Compound & System & Functional & Remark & Result \\
\hline
tetragonal P42/nmc ZrO$_{2}$ with Ga substituting 12.5% of the cation sites and charge-compensating vacancies on 3.12% of the O sites & unstressed, disorder represented by a single Zr$_{28}$Ga$_{4}$O$_{62}$ quasirandom cell & HSE06 on r2SCAN+rVV10 geometries & not checked against measurements; the tetragonal cell is distorted, and is tetragonal only on average & calculated energy gap (counting any defect levels) 5.35 eV \\
Cr-doped zinc-blende AlN (33.3% of cations replaced) & unstressed, disorder represented by a single Al$_{32}$Cr$_{16}$N$_{48}$ quasirandom cell & HSE06 on r2SCAN+rVV10 geometries & this method missed its lab check; an electronic state is unsure; a structure has almost no gap, so the k-mesh may be too coarse & calculated energy gap (counting any defect levels) 0.57 eV \\
wurtzite AlN doped with 16.7% In on the cation sites & (0001) growth plane, -3% biaxial strain, disorder represented by a single quasi-random Al$_{40}$In$_{8}$N$_{48}$ supercell & HSE06 on r2SCAN+rVV10 geometries & this method missed its lab check & calculated energy gap (counting any defect levels) 4.28 eV \\
a parallel bilayer of InSe in AbbA BccB stacking & under a vertical pressure of 8 GPa, sites lettered from the bottom, anions in capitals & optB86b-vdW & not checked against measurements & calculated energy gap 0.75 eV \\
tetragonal (P42/nmc) ZrO2 with Al on 6.25% of the cation sites, compensating vacancies on 1.56% of the O sites and uncompensated vacancies on 1.56% of the O sites & stress-free, one quasi-random Zr30Al2O62 cell & DFT-HSE06 & not checked against measurements & calculated energy gap (counting any defect levels) 2.16 eV \\
tetragonal P42/nmc Hf$_{0.5}$Zr$_{0.5}$O$_{2}$ with La substituting 6.25% of the cation sites and charge-compensating vacancies on 1.56% of the O sites & in-plane lattice fixed to the polar phase's (111) plane at +1% biaxial strain, most stable orientation of this phase, one Hf$_{15}$Zr$_{15}$La$_{2}$O$_{63}$ special quasirandom structure & DFT-r2SCAN & not checked against measurements; the tetragonal cell is distorted, and is tetragonal only on average & calculated energy gap (counting any defect levels) 4.47 eV \\
wurtzite Al$_{0.83}$Sc$_{0.17}$N with charge-compensating vacancies on 2.08% of cation sites and 2.08% of N sites & unstressed, disorder represented by a single Al$_{39}$Sc$_{8}$N$_{47}$ quasirandom cell & DFT (LDA) & the same calculation in HSE06 missed its lab check & calculated energy gap (counting any defect levels) 1.06 eV \\
tetragonal (P42/nmc) ZrO2 with La on 12.5% of the cation sites and compensating vacancies on 3.12% of the O sites, with the dopants clustered on neighbouring sites & Zr$_{28}$La$_{4}$O$_{62}$ supercell, cell shape and volume relaxed to zero stress & DFT-r2SCAN & not checked against measurements; the tetragonal cell is distorted, and is tetragonal only on average & calculated energy gap (counting any defect levels) 4.21 eV \\
antipolar Hf$_{0.5}$Zr$_{0.5}$O$_{2}$ (orthorhombic, Pbca, No. 61) with cation-site occupancies of 6.25% Al and 3.12% Ge and a compensating O-site vacancy fraction of 1.56% & unstressed, disorder represented by a single Zr$_{15}$Hf$_{14}$Al$_{2}$GeO$_{63}$ quasirandom cell & HSE06 on r2SCAN+rVV10 geometries & not checked against measurements & calculated energy gap (counting any defect levels) 5.26 eV \\
the 180° domain wall on (100) in polar orthorhombic (Pca21) HfO2 & with the tetragonal pattern reversed and the polar layers in register, at -3% biaxial strain across the polar axis & r2SCAN+rVV10 & not checked against measurements & calculated energy gap (of a single domain, on the supercell's k-mesh) 4.89 eV; calculated energy gap (with the walls, on the supercell's k-mesh) 4.72 eV; valence-band edge shift with respect to the single domain 0.07 eV; ΔE$_{c}$ relative to a single domain -0.10 eV \\
oxygen-deficient Hf$_{0.5}$Zr$_{0.5}$O$_{2}$ in the antipolar Pbca phase, with 1.56% of oxygen sites empty and no charge compensation & in-plane lattice fixed to the polar phase's (001) plane at -2% biaxial strain, most stable orientation of this phase, one Hf$_{16}$Zr$_{16}$O$_{63}$ special quasirandom structure & HSE06 on r2SCAN+rVV10 geometries & not checked against measurements & calculated energy gap (counting any defect levels) 2.41 eV \\
wurtzite AlN with 12.5% Mg and 12.5% Hf on the cation sublattice & unstressed, disorder represented by a single Al$_{36}$Mg$_{6}$Hf$_{6}$N$_{48}$ quasirandom cell & HSE06 on r2SCAN+rVV10 geometries & this method missed its lab check & calculated energy gap (counting any defect levels) 3.29 eV \\